Calculated properties

Calculations on the (100) surface of ZrV2B2 (I4/mmm) (8.5 Å film) with hybrid DFT (HSE06) yield a work function of 4.22 eV. Calculations on a (010)-oriented orthorhombic Hf₃NbCN₂ surface (Imm2) (6.8 Å thick film) with DFT-PBEsol yield a work function of 3.11 eV. Calculations on a (100)-oriented tetragonal Sr₈Ag surface (I4/mmm) (13.7 Å thick film) with r2SCAN+rVV10+SOC yield a work function of 2.64 eV. Calculations on the (111) surface of Sc6In2N (Fm-3m) (15.4 Å film) with DFT (LDA) yield a work function of 4.03 eV. Calculations on a (110)-oriented cubic ScPdAuZn surface (F4̄3m) (11.3 Å thick film) with DFT (r2SCAN) yield a work function of 4.01 eV. Calculations on a (100)-oriented tetragonal LaRhNiAl₂ surface (P4/nmm) (6.4 Å thick film) with BEEF-vdW yield a work function of 3.92 eV. With DFT-PBEsol, we obtain for the (110) surface of Ti2FePt (P4/mmm) (6.0 Å film) a work function of 4.47 eV. Calculations on a (110)-oriented monoclinic La₈Ag₂Al surface (C2/m) (9.8 Å thick film) with BLYP yield a work function of 1.51 eV. With DFT (r2SCAN), we obtain for the (110) surface of HfZrRuRh (F-43m) (4.6 Å film) a work function of 3.99 eV. Calculations on a (100)-oriented tetragonal ordered In₀.₈Ga₀.₂As surface (I4̄) (4.7 Å thick film) with DFT-PBEsol (remark: doubtful) yield a work function of 4.24 eV. With BEEF-vdW, we obtain for a (112̄0)-oriented trigonal Co₂Ag₃Cu surface (P3m1) (8.1 Å thick film) a work function of 4.42 eV. Calculations on a (101)-oriented tetragonal Ti₃Ir₂Pt surface (P4/mmm) (11.1 Å thick film) with hybrid DFT (HSE06) yield a work function of 4.06 eV. Calculations on the (10-10) surface of MgLaAg2 (P63/mmc) (4.2 Å film) with TM yield a work function of 3.12 eV. Calculations on the (11-20) surface of Co3PdNi2 (P3m1) (3.8 Å film) with r2SCAN+rVV10 yield a work function of 4.43 eV. With DFT-PBEsol, we obtain for a (101̄1)-oriented rhombohedral V₄C₃ surface (R3̄m) (10.0 Å thick film) a work function of 4.74 eV. Calculations on the (11-20) surface of BaSrPtZn (R3m) (6.7 Å film) with DFT (LDA) yield a work function of 2.93 eV. Calculations on a (112̄0)-oriented hexagonal Cr₃N surface (P6₃22) (6.9 Å thick film) with DFT (r2SCAN) yield a work function of 3.73 eV. With DFT (r2SCAN), we obtain for the (100) surface of La2ScTe2S2 (I4/mmm) (11.9 Å film) a work function of 3.06 eV. Calculations on a (010)-oriented monoclinic Pd₄Cu₃In₂ surface (C2/m) (8.1 Å thick film) with hybrid DFT (HSE06) yield a work function of 4.40 eV. With r2SCAN+SOC, we obtain for a (311)-oriented Ag surface (8.6 Å thick film) a work function of 4.17 eV. Measurements on Ag (Fm-3m) find a work function of 4.26 eV (flagged relatively uncertain, photoemission). With BEEF-vdW, we obtain for a (100)-oriented tetragonal PtNi₃Al₄ surface (I4/mmm) (8.2 Å thick film) a work function of 4.92 eV. Calculations on a (110) film of Ti4IrCu (about 8 Å thick) with vdW-DF yield a work function of 3.58 eV. With v2-sregTM, we obtain for a (0001)-oriented trigonal Pt₂In₃ surface (P3̄m1) (16.6 Å thick film) (remark: doubtful) a work function of 4.14 eV. Calculations on the (11-20) surface of IrCu3Al6 (P3m1) (6.2 Å film) with DFT (r2SCAN) yield a work function of 4.64 eV.